First-principles data

We ran HSE06 on BaNiO2 [Cmcm] (+2.4% biaxial strain in the (100) plane, other dimensions held) and found that its calculated smallest valence-to-conduction band gap at the same k-point is 3.050 eV, its harmonic average of the effective mass of holes over crystal directions is 1.902 m0 and its direction-averaged in-plane stress σ<sub>ip</sub> (positive for tension) is 4.298 GPa.
We ran r²SCAN on VNi [Pmma] and found that its mean atomic volume is 11.6 Å³ per atom.